At the GGA-PBEsol level, Ta₂SiGe (No. 65) shows a volume of 15.9 Å³ per atom.

According to r²SCAN, Sn₅Si (No. 189) has a Drude plasma energy (in the basal plane) of 10.14 eV, a resistivity times mean free path, ρλ (mean over directions) of 7.043 10⁻¹⁶ Ω m², a resistivity times mean free path, ρλ (in the basal plane) of 7.105 10⁻¹⁶ Ω m² and a resistivity times mean free path, ρλ (along c) of 6.923 10⁻¹⁶ Ω m².